Within DFT (PBEsol), the band of the Si-O stretch of OH bonded to Si (the lower in wavenumber of 2 such; one mode per cell) at the reacting site after the step O-H* + Mo(NtBu)2(NMe2)2 → O-Mo(NtBu)2(NMe2)* + HNMe2 on alpha-cristobalite SiO2 (101) surface carrying 4.9 × 10¹⁴ single silanols/cm² (simulation cell of 1.6 nm²) (remark: not checked against measurements; the product may have lower forms) is found to have an IR intensity per cell from the dynamic dipole normal to the surface of 17 km/mol. Within RPBE//r2SCAN+rVV10, the reaction RuCp2 → Ru(C5H5)* + C5H5* (dissociative adsorption) on adsorbate-free TiN(100) (surface supercell of 1.16 nm²) (remark: r2SCAN+rVV10 missed its lab check on barriers; a barrierless path may exist; a higher saddle may lie on the way; the saddle covers only a later part of the step; the saddle covers only part of the step) is found to have a reverse reaction barrier of 0.27 eV. the reaction IrCl(CO)3* → IrCl(CO)2* + CO* on Si-terminated IrSi(011) (axes b < a < c) precovered with 19.1 Ir per nm² (A = 1.57 nm²) was studied in RPBE//rev-vdW-DF2 (remark: the clean surface's value is doubtful), where its transition-state destabilization relative to the clean surface, both energies referenced to the gas (positive = less stable) equals -0.36 eV. Within r2SCAN meta-GGA, Sc on Ga's site next to Si on Ga's site in wurtzite GaN [P63mc] (charge +1) (remark: such values missed their lab check) is found to have a defect-induced change in the 1s binding energy of one nitrogen atom 1.1 Å from the center of the defect (initial-state model, relative to the perfect crystal) of 0.30 eV, an initial-state E_B(defective) − E_B(pristine) for N 1s, averaged over 2 atoms 2.4 Å from the defect center of 0.78 eV, an initial-state N 1s core-level binding-energy shift relative to the perfect crystal (single atom 2.6 Å from the defect center, lower value of the 2 inequivalent sites at that distance) of -0.08 eV, an initial-state N 1s core-level binding energy shift relative to the pristine crystal for an atom 2.6 Å from the defect center (higher value of 2 inequivalent site types at that distance) of -0.01 eV, a defect-induced change in the 1s binding energy of one nitrogen atom 3.2 Å from the center of the defect (initial-state model, relative to the perfect crystal) of 0.71 eV and an initial-state N 1s core-level binding-energy shift relative to the perfect crystal (single atom 3.5 Å from the defect center, lower value of the 2 inequivalent sites at that distance) of -0.14 eV. Co on Zr's site in monoclinic ZrO2 [P21/c] (charge +2, spin 5/2, about C1 symmetry, nucleus: O with 1 Co at 1.73 Å and 2 Zr at 2.26 Å, 1.73 Å from the atom with the most spin) was studied in HSE06 hybrid DFT (remark: a lower, rearranged state exists; the ground state is unsure), where its ¹⁷O HFC principal value A_ii (lowest in magnitude) equals 1.25 MHz, its ¹⁷O A-tensor eigenvalue of intermediate magnitude equals -6.25 MHz, its ¹⁷O A-tensor eigenvalue of largest magnitude equals -23.0 MHz and its core-polarisation term of the isotropic ¹⁷O HFCC equals 9.77 MHz. A defect pair of a vacant N site and a Hf substitutional on Al in 2H-AlN (charge +1, spin 1/2, about Cs symmetry, nucleus: Hf with 4 N at 2.04 to 2.88 Å, part of the defect and with the most spin) was studied in HSE06 hybrid DFT, where its Voronoi atomic spin population ρ equals 0.357 electrons, its local s-channel spin population (PAW-sphere projection) equals 0.002 electrons, its N_p↑ − N_p↓ in the atom's PAW sphere equals 0.017 electrons and its d-projected spin magnetization within the atom's PAW sphere equals 0.196 electrons. Within r2SCAN-D4//ωB97X-D3(BJ), an intermediate of the gas-phase addition MoO2(acac)2 + NH3 → Mo(NH2O)(acac)2(OH) (singlet, whose only reacting bonds are the old H-N and the new N-O; acac: acetylacetonate) (remark: not checked against measurements) is found to have an enthalpy relative to the separated reactants at 298 K of 268.7 kJ/mol. Within DFT (PBEsol), diffusion of the interstitial O in bulk RhAl (remark: the same calculation in r2SCAN missed its lab check) is found to have an activation barrier for migration of 0.26 eV. The recoil ejection of HfF from the surface of amorphous HfO2 with 6.7 OH per nm², then with OH replaced by F at 6.7 per nm² (E_kick = 25.7 eV away from the surface along its normal, on HfF as a whole incl. bridging ligands, single run, 4 Hf-O, 2 Hf-F and 1 F-Hf anchoring bonds, Hf 3.49 Å below the topmost atom, 1.19 nm² cell, 0 K) was studied in r2SCAN molecular dynamics (remark: a learned potential made the glass), where its ΔE_pot at 237.01 fs equals 15.81 eV, its ΔE_pot at 269.33 fs equals 15.44 eV and its ΔE_pot at 302.95 fs equals 16.91 eV. Within harmonic transition-state theory on RPBE//rev-vdW-DF2, AlClF2* → AlF2* + Cl* on Al/Ru-terminated RuAl(110) is found to have a log10(k_1/s⁻¹), forward step, T = 200 °C of 11.1, a log10(k_1/s⁻¹), forward step, T = 300 °C of 11.4, a log10(k_1/s⁻¹), forward step, T = 400 °C of 11.6, a common logarithm of the rate constant of the back reaction in s⁻¹ per site, at 300 °C and unit coverages of 12.0 and a log₁₀ of the surface reaction probability per collision from the gas phase at 300 °C of 0.0. A defect pair of a vanadium substitutional on Si and a Si-on-C antisite in 4H-SiC (4H polytype, charge +2, spin 1/2, on the hexagonal site of C and the hexagonal site of Si, about Cs symmetry, nucleus: C with 4 Si at 1.89 to 1.95 Å and 1 V at 2.14 Å, 2.14 Å from the atom with the most spin, mean of 2 alike) was studied in HSE06 hybrid DFT, where its A(¹³C) principal value (smallest in magnitude) equals 0.67 MHz, its ¹³C hyperfine principal value A_2 (intermediate in magnitude) equals -7.10 MHz, its largest-magnitude principal value of the ¹³C hyperfine tensor equals -9.34 MHz and its core-polarization contribution to the ¹³C isotropic hyperfine coupling constant equals -2.64 MHz. An O atom (bonded to 1 In and 2 Ga at 1.81 to 2.20 Å) in non-crystalline In–Ga–Zn oxide with [In]:[Ga]:[Zn] = 2:3:1 (defect-free, melt-quenched sample 6) was studied in r2SCAN meta-GGA (remark: such values missed their lab check; a learned potential made the glass), where its ¹⁷O quadrupolar coupling constant C_Q equals -3.65 MHz and its electric field gradient asymmetry parameter equals 0.72. a wurtzite ZnO (10-10) slab model (space group P63mc, 6 cation layers, no substrate) (dopants in the second cation layer: 1 Ca for Zn in a bare 2×1 cell of 34 Å²) was studied in PBEsol on r2SCAN+rVV10 geometries (remark: not checked against measurements), where its solution energy (taking up rock-salt CaO and giving off wurtzite ZnO) equals 0.466 eV per Ca and its vacuum-level step change ΔΔE_vac (doped minus undoped, dopant side minus opposite side) equals 0.20 eV. bond cleavage in HCHO* yielding HCO* and H* on the (110) facet of Mo after preadsorption of 2.3 C5H4Et per nm² (A = 1.75 nm²) was studied in rev-vdW-DF2 (remark: not checked against measurements), where its ΔE_rxn (species adsorbed separately) equals -0.32 eV. The bound O–vacancy pair, with the vacancy on the Nb site, in Nb2N [P-31m] (O coordinated by 5 Nb and 2 N) was studied in r2SCAN meta-GGA (remark: not checked against measurements), where its interstitial O–vacancy binding energy without zero-point correction (positive = attractive) equals 1.18 eV and its binding energy E_b between the vacancy and the O interstitial (zero-point vibrations included, positive if binding is favourable) equals 1.17 eV. An O atom (bonded to 1 In and 2 Ga at 1.88 to 2.09 Å) in amorphous In-Ga-O with In:Ga = 1:1 (defect-free, melt-quenched sample 5) was studied in HSE06 on r2SCAN geometries (remark: such values missed their lab check; a learned potential made the glass), where its ¹⁷O quadrupolar coupling constant C_Q equals 4.73 MHz.